Simulation summary

## 21R-SiC, Se_Si (site 1 of 7), x_Se = 14.3%
optB88-vdW results
remark: doubtful: the moment doesn't fit the electron count, so bands are partly filled on this k-mesh
net spin magnetisation per cell: 0.808 μ_B
highest spin magnetic moment among all atomic sites: 0.281 μ_B

## ZrLi2K2Te4 [C222], Sc_Zr, 1/4 substitution
HISS results
remark: doubtful
net spin magnetisation per cell: 1 μ_B

## ε-InSe [P-6m2], Mo_Se (site 1 of 2), 1/16 substitution
r2SCAN+rVV10 results
net spin magnetisation per cell: 4 μ_B
highest spin magnetic moment among all atomic sites: 3.211 μ_B

## NaHF2 [Pnnm], neutral V_H, calculated in a cell of 32 atoms
PBEsol+SOC results
net spin magnetisation per cell: 1 μ_B
highest spin magnetic moment among all atomic sites: 0.446 μ_B
maximum on-site orbital magnetic moment (absolute value): 0.005 μ_B

## IrPbKH6 [P3m1], Sn_Ir, x_Sn = 12.5%
r2SCAN+rVV10 results
remark: doubtful
net spin magnetisation per cell: 0.500 μ_B
highest spin magnetic moment among all atomic sites: 0.017 μ_B

## ordered Cd0.4Zn0.6S [Cm], Sb_S (next to 4 Zn), 1/15 substitution
HLE17 results
remark: doubtful
net spin magnetisation per cell: 0.991 μ_B
highest spin magnetic moment among all atomic sites: 0.288 μ_B

## half-Heusler PtTiGe, Gd_Ti, 1/8 substitution
r²SCAN results
remark: doubtful
net spin magnetisation per cell: 7.88 μ_B
highest spin magnetic moment among all atomic sites: 7.087 μ_B

## GeSe, Al_Ge in a sheet, x_Al = 3.7%
r2SCAN+rVV10 results
net spin magnetisation per cell: 1 μ_B
highest spin magnetic moment among all atomic sites: 0.255 μ_B

## SrPdF6 [R-3], neutral Pd interstitial, 32-atom cell
r²SCAN results
net spin magnetisation per cell: 2 μ_B
highest spin magnetic moment among all atomic sites: 0.668 μ_B

## Co2Ge3O8 [C2/m], Sn_Ge (site 2 of 2), 1/6 substitution
r²SCAN results
net spin magnetisation per cell: 12 μ_B
highest spin magnetic moment among all atomic sites: 2.595 μ_B

## CuBS2 [I-42d], Co substituting for B, 1 in 10
HLE17 results
net spin magnetisation per cell: 2.029 μ_B
highest spin magnetic moment among all atomic sites: 2.117 μ_B

## HfCa2O4 [Pbam], Bi_Hf, 1/4 substitution
PBEsol results
remark: doubtful
net spin magnetisation per cell: 0.500 μ_B
highest spin magnetic moment among all atomic sites: 0.094 μ_B

## chalcopyrite AlAgTe2, W_Al, 1/8 substitution
r²SCAN results
net spin magnetisation per cell: 1 μ_B
highest spin magnetic moment among all atomic sites: 0.689 μ_B

## wurtzite ZnSe [P6_3mc], Ru_Zn, 1/18 substitution
r²SCAN results
remark: doubtful: a missing or small moment may come from starting with too little spin, or none
net spin magnetisation per cell: 2 μ_B
highest spin magnetic moment among all atomic sites: 1.422 μ_B

## perovskite NiGdO3 [Pnma], S_O (4-fold site), 1/24 substitution
r²SCAN results
remark: doubtful
net spin magnetisation per cell: 64 μ_B

## Ag2FeSiS4 [Pc], In substituting for Si, 1 in 4
LDA results
net spin magnetisation per cell: 17 μ_B
highest spin magnetic moment among all atomic sites: 3.294 μ_B

## BaSiP2O8 [C2/m], Mo_Si, 1/4 substitution
MVS results
net spin magnetisation per cell: 2.014 μ_B
highest spin magnetic moment among all atomic sites: 1.727 μ_B

## NiSr2H5 [I4mm], neutral Sr_i, calculated in a cell of 32 atoms
AM05 results
remark: doubtful
net spin magnetisation per cell: 1.007 μ_B

## GdCuO2 [P63/mmc], Eu substituting for Gd, 1 in 8
PBEsol+SOC results
remark: doubtful
net spin magnetisation per cell: 54.64 μ_B
highest spin magnetic moment among all atomic sites: 6.718 μ_B
maximum on-site orbital magnetic moment (absolute value): 0.881 μ_B

## InCuGeO4 [Cc], Ga_Ge, 1/4 substitution
r2SCAN+rVV10 results
net spin magnetisation per cell: 1 μ_B
highest spin magnetic moment among all atomic sites: 0.292 μ_B

## BiTaO4 [P-1], P substituting for O (site 3 of 8), 1 in 16
OFR2 results
net spin magnetisation per cell: 1 μ_B
highest spin magnetic moment among all atomic sites: 0.360 μ_B

## GaCr3Zn2Se8 [R-3m], neutral V_Se (next to 3 Cr and 1 Zn), calculated in a cell of 28 atoms
PBEsol results
remark: not the ground state; doubtful: the moment doesn't fit the electron count, so bands are partly filled on this k-mesh
net spin magnetisation per cell: 18.67 μ_B
highest spin magnetic moment among all atomic sites: 3.055 μ_B

## Sn6SiO8 [I-4m2], Ti substituting for Sn, 1 in 12
PBEsol results
remark: doubtful: the moment doesn't fit the electron count, so bands are partly filled on this k-mesh
net spin magnetisation per cell: 1.109 μ_B
highest spin magnetic moment among all atomic sites: 0.444 μ_B

## antiperovskite Co4N, Mg_Co (12-fold site), x_Mg = 3.12%
HSE06 results
remark: doubtful: the cells may be in different spin or electronic states, so their differences needn't come from the stated change
net spin magnetisation per cell: 55.25 μ_B
highest spin magnetic moment among all atomic sites: 2.128 μ_B